Computed values

Calculations on GeZnO2 in Pmma, orthorhombic with rev-vdW-DF2 yield a density ρ of 4.544 g/cm^3, an avg. NN distance rNN of 2.029 Å, an a-axis lattice constant of 5.341 Å, a cell parameter along the b axis of 5.383 Å, a lattice constant c of 4.322 Å and an average nearest-neighbor distance at the 4-coordinate Ge site of 2.093 Å.

With DFT-LDA, we obtain for IrNi2AgAl4 in P4/mmm, tetragonal a density ρ of 8.428 g/cm^3, an avg. NN distance rNN of 2.548 Å, an a-axis lattice constant of 4.189 Å, a lattice constant c of 5.899 Å and an average nearest-neighbor distance at the 8-coordinate Ir site of 2.534 Å.

Calculations on TaVO5 in Pmn2_1, orthorhombic with DFT (PBEsol) yield a density ρ of 5.735 g/cm^3, an avg. NN distance rNN of 1.793 Å, an a-axis lattice constant of 3.736 Å, a cell parameter along the b axis of 3.896 Å, a lattice constant c of 12.41 Å and an average nearest-neighbor distance at the 6-coordinate V site of 1.931 Å.

Calculations on Al4NP2As in R3m, rhombohedral with DFT (PBEsol) yield a density ρ of 2.929 g/cm^3, an avg. NN distance rNN of 2.206 Å, an a-axis lattice constant of 3.717 Å, a lattice constant c of 36.80 Å and a mean radius of the first coordination shell around the aluminum site of 2.282 Å.